With DFT (PBE), we obtain for Al substituting for Si (5-fold site) in SrHg2Si2 (Imm2) (under -1.2% of biaxial strain in the (001) plane (on the ordered crystal's own axes), 25% Al) a density of states within about 0.4 eV of the Fermi level of 0.309 states/eV per atom.
Calculations on KNaGa3 (I4/mmm) with DFT (PBE) yield a density of states within about 0.4 eV of the Fermi level of 0.187 states/eV per atom.